gaseous ZnCl2(NH3), name: amminedichlorozinc | G0W0@ωB97X-D3(BJ)//ωB97X-D3(BJ) (remark: not checked against measurements) | vertical ionization energy from occupied level 2 (counted from the HOMO, degenerate levels as one) 10.9 eV | vertical ionization energy from occupied level 3 (counted from the HOMO, degenerate levels as one) 11.3 eV | vertical ionization energy from occupied level 4 (counted from the HOMO, degenerate levels as one) 11.9 eV | vertical ionization energy from occupied level 5 (counted from the HOMO, degenerate levels as one) 12.2 eV | vertical ionization energy from occupied level 6 (counted from the HOMO, degenerate levels as one) 14.7 eV | vertical ionization energy from occupied level 7 (counted from the HOMO, degenerate levels as one) 17.5 eV
gaseous Al(NH2)3, name: triamidoaluminium | G0W0@ωB97X-D3(BJ)//ωB97X-D3(BJ) (remark: not checked against measurements) | vertical ionization energy from occupied level 2 (counted from the HOMO, degenerate levels as one) 10.5 eV | vertical ionization energy from occupied level 3 (counted from the HOMO, degenerate levels as one) 13.3 eV | vertical ionization energy from occupied level 4 (counted from the HOMO, degenerate levels as one) 15.6 eV | vertical ionization energy from occupied level 5 (counted from the HOMO, degenerate levels as one) 15.9 eV | vertical ionization energy from occupied level 6 (counted from the HOMO, degenerate levels as one) 16.3 eV | vertical ionization energy from occupied level 7 (counted from the HOMO, degenerate levels as one) 25.9 eV
gaseous GaH3(AsH3), name: (arsine)trihydridogallium | G0W0@ωB97X-D3(BJ)//ωB97X-D3(BJ) (remark: not checked against measurements) | vertical ionization energy from occupied level 2 (counted from the HOMO, degenerate levels as one) 11.0 eV | vertical ionization energy from occupied level 3 (counted from the HOMO, degenerate levels as one) 14.3 eV | vertical ionization energy from occupied level 4 (counted from the HOMO, degenerate levels as one) 15.3 eV | vertical ionization energy from occupied level 5 (counted from the HOMO, degenerate levels as one) 21.9 eV | vertical ionization energy from occupied level 6 (counted from the HOMO, degenerate levels as one) 25.2 eV
gaseous AlBr3(C2H4), name: tribromo(ethylene)aluminium | G0W0@ωB97X-D3(BJ)//ωB97X-D3(BJ) (remark: not checked against measurements) | vertical ionization energy from occupied level 2 (counted from the HOMO, degenerate levels as one) 10.8 eV | vertical ionization energy from occupied level 3 (counted from the HOMO, degenerate levels as one) 10.9 eV | vertical ionization energy from occupied level 4 (counted from the HOMO, degenerate levels as one) 11.1 eV | vertical ionization energy from occupied level 5 (counted from the HOMO, degenerate levels as one) 12.4 eV | vertical ionization energy from occupied level 6 (counted from the HOMO, degenerate levels as one) 12.8 eV | vertical ionization energy from occupied level 7 (counted from the HOMO, degenerate levels as one) 14.6 eV
gaseous SnOI2, name: diiodooxotin | G0W0@ωB97X-D3(BJ)//ωB97X-D3(BJ) (remark: not checked against measurements) | vertical ionization energy from occupied level 2 (counted from the HOMO, degenerate levels as one) 10.0 eV | vertical ionization energy from occupied level 3 (counted from the HOMO, degenerate levels as one) 10.5 eV | vertical ionization energy from occupied level 4 (counted from the HOMO, degenerate levels as one) 10.7 eV | vertical ionization energy from occupied level 5 (counted from the HOMO, degenerate levels as one) 10.7 eV | vertical ionization energy from occupied level 6 (counted from the HOMO, degenerate levels as one) 11.5 eV | vertical ionization energy from occupied level 7 (counted from the HOMO, degenerate levels as one) 11.8 eV
gaseous SnCl3(OEt), name: trichloro(ethoxo)tin | G0W0@ωB97X-D3(BJ)//ωB97X-D3(BJ) (remark: not checked against measurements) | vertical ionization energy from occupied level 2 (counted from the HOMO, degenerate levels as one) 11.5 eV | vertical ionization energy from occupied level 3 (counted from the HOMO, degenerate levels as one) 12.2 eV | vertical ionization energy from occupied level 4 (counted from the HOMO, degenerate levels as one) 12.6 eV | vertical ionization energy from occupied level 5 (counted from the HOMO, degenerate levels as one) 12.8 eV | vertical ionization energy from occupied level 6 (counted from the HOMO, degenerate levels as one) 13.8 eV | vertical ionization energy from occupied level 7 (counted from the HOMO, degenerate levels as one) 14.1 eV
gaseous Sn(O2CH)2, name: bis(formato)tin | G0W0@ωB97X-D3(BJ)//ωB97X-D3(BJ) (remark: not checked against measurements) | vertical ionization energy from occupied level 2 (counted from the HOMO, degenerate levels as one) 11.7 eV | vertical ionization energy from occupied level 3 (counted from the HOMO, degenerate levels as one) 11.9 eV | vertical ionization energy from occupied level 4 (counted from the HOMO, degenerate levels as one) 12.3 eV | vertical ionization energy from occupied level 5 (counted from the HOMO, degenerate levels as one) 15.2 eV | vertical ionization energy from occupied level 6 (counted from the HOMO, degenerate levels as one) 15.4 eV | vertical ionization energy from occupied level 7 (counted from the HOMO, degenerate levels as one) 15.9 eV
gaseous InCl2(NHtBu), name: (tert-butylamido)dichloroindium | G0W0@ωB97X-D3(BJ)//ωB97X-D3(BJ) (remark: not checked against measurements) | vertical ionization energy from occupied level 2 (counted from the HOMO, degenerate levels as one) 11.2 eV | vertical ionization energy from occupied level 3 (counted from the HOMO, degenerate levels as one) 11.5 eV | vertical ionization energy from occupied level 4 (counted from the HOMO, degenerate levels as one) 11.9 eV | vertical ionization energy from occupied level 5 (counted from the HOMO, degenerate levels as one) 12.2 eV | vertical ionization energy from occupied level 6 (counted from the HOMO, degenerate levels as one) 12.5 eV | vertical ionization energy from occupied level 7 (counted from the HOMO, degenerate levels as one) 12.8 eV